Q: What does PBEsol give for a (100)-cut slab of MoCo2Pt (about 7 Å thick, with Ni for the outermost Co)?
A: The total magnetic moment per atom is 0.19 μB/atom.

Q: What does r2SCAN+SOC give for Pt2Pd7 in P-62m?
A: The N(E) within ~0.2 eV of E_F is 1.765 states/eV per atom.